Computed values

[r2SCAN] La2PdAuZn4 (Amm2): mean Bader charge (La) = 1.44 e, mean Bader charge (Pd) = -1.05 e, mean Bader charge (Au) = -1.23 e, mean Bader charge (Zn) = -0.15 e
[r2SCAN+rVV10] monoclinic K2CdZrSe4 (P2/m, monoclinic): mean Bader charge (K) = 0.79 e, mean Bader charge (Cd) = 0.90 e, mean Bader charge (Zr) = 2.10 e, mean Bader charge (Se) = -1.14 e
[r2SCAN+rVV10] monoclinic C22H18Cl4O4 (C2/m, monoclinic): mean Bader charge (C) = 0.16 e, mean Bader charge (H) = 0.10 e, mean Bader charge (O) = -1.19 e, mean Bader charge (Cl) = -0.17 e
[r2SCAN+rVV10] monoclinic Tl2BaThI8 (P2/m, monoclinic): mean Bader charge (Tl) = 0.61 e, mean Bader charge (Ba) = 1.52 e, mean Bader charge (Th) = 2.25 e, mean Bader charge (I) = -0.62 e
[r2SCAN] beta-Zn2V2O7: mean Bader charge (Zn) = 1.45 e, mean Bader charge (V) = 2.31 e, mean Bader charge (O) = -1.07 e
[r2SCAN] PtSi2 (Pnnm): mean Bader charge (Pt) = -1.37 e, mean Bader charge (Si) = 0.69 e
[r2SCAN] orthorhombic BaBiO2Cl (Cmcm, orthorhombic): mean Bader charge (Ba) = 1.61 e, mean Bader charge (Bi) = 1.79 e, mean Bader charge (O) = -1.28 e, mean Bader charge (Cl) = -0.84 e
[r2SCAN] EuGeSbO6 (P312): mean Bader charge (Eu) = 2.24 e, mean Bader charge (Ge) = 2.54 e, mean Bader charge (Sb) = 3.07 e, mean Bader charge (O) = -1.31 e
[r2SCAN+U] La2ScVO6 (P21/c): mean Bader charge (La) = 2.13 e, mean Bader charge (Sc) = 2.05 e, mean Bader charge (V) = 1.94 e, mean Bader charge (O) = -1.38 e
[r2SCAN+U] monoclinic Li2CrCl4 (C2/c, monoclinic): mean Bader charge (Li) = 0.91 e, mean Bader charge (Cr) = 1.39 e, mean Bader charge (Cl) = -0.80 e
[r2SCAN] HfCoNi2 (P4/mmm): mean Bader charge (Hf) = 1.56 e, mean Bader charge (Co) = -0.45 e, mean Bader charge (Ni) = -0.55 e
[r2SCAN] orthorhombic ScZrAl2 (Amm2, orthorhombic): mean Bader charge (Sc) = 1.34 e, mean Bader charge (Zr) = 0.82 e, mean Bader charge (Al) = -1.08 e
[r2SCAN+rVV10] PtRhTe4 (P2/m): mean Bader charge (Pt) = -0.46 e, mean Bader charge (Rh) = -0.20 e, mean Bader charge (Te) = 0.17 e
[r2SCAN+rVV10] matlockite-type BaIF: mean Bader charge (Ba) = 1.61 e, mean Bader charge (I) = -0.75 e, mean Bader charge (F) = -0.87 e
[r2SCAN+rVV10] triclinic C20H18N4NiO6 (P-1, triclinic): mean Bader charge (N) = -0.83 e, mean Bader charge (H) = 0.25 e, mean Bader charge (Ni) = 1.37 e, mean Bader charge (C) = 0.25 e, mean Bader charge (O) = -1.25 e
[r2SCAN+rVV10] monoclinic Sn2GeTe3 (Pm, monoclinic): mean Bader charge (Sn) = 0.67 e, mean Bader charge (Ge) = 0.42 e, mean Bader charge (Te) = -0.59 e
[r2SCAN+rVV10] triclinic TlPdH2Cl8 (P-1, triclinic): mean Bader charge (Tl) = 1.37 e, mean Bader charge (Pd) = 0.96 e, mean Bader charge (H) = 0.41 e, mean Bader charge (Cl) = -0.40 e
[r2SCAN] tetragonal Mo2Rh3Zn (P4/mmm, tetragonal): mean Bader charge (Mo) = 0.75 e, mean Bader charge (Rh) = -0.62 e, mean Bader charge (Zn) = 0.36 e
[r2SCAN] tetragonal NiPt3Cu2 (P4/mmm, tetragonal): mean Bader charge (Ni) = 0.49 e, mean Bader charge (Pt) = -0.42 e, mean Bader charge (Cu) = 0.39 e
[r2SCAN] hexagonal KZnP (P6_3/mmc, hexagonal): mean Bader charge (K) = 0.77 e, mean Bader charge (Zn) = 0.44 e, mean Bader charge (P) = -1.21 e
[r2SCAN] tetragonal SrCuAgSi2 (I-4m2, tetragonal): mean Bader charge (Sr) = 1.37 e, mean Bader charge (Cu) = -0.14 e, mean Bader charge (Ag) = -0.45 e, mean Bader charge (Si) = -0.39 e
[r2SCAN] rhombohedral Ag6(TeO6)(O2) (R-3, rhombohedral): mean Bader charge (Ag) = 0.72 e, mean Bader charge (Te) = 3.29 e, mean Bader charge (O) = -0.95 e
[r2SCAN] orthorhombic RaAlSi4O3N5 (Cmc2_1, orthorhombic): mean Bader charge (Ra) = 1.66 e, mean Bader charge (Al) = 2.55 e, mean Bader charge (Si) = 3.22 e, mean Bader charge (O) = -1.70 e, mean Bader charge (N) = -2.40 e
[r2SCAN+rVV10] monoclinic CsAg2I2Br (P2_1/m, monoclinic): mean Bader charge (Cs) = 0.84 e, mean Bader charge (Ag) = 0.33 e, mean Bader charge (I) = -0.43 e, mean Bader charge (Br) = -0.65 e